Simulation summary

## Ga2AgLa2 (space group P4/mbm)
PET-OMAD-S (machine-learned potential) results
bulk modulus: 64 GPa

## BiCuMg14 (space group P-6m2), Al-for-Mg substitution (next to 12 Mg), 2.38% Al
LDA results
density of states within about 0.4 eV of the Fermi level: 0.390 states/eV per atom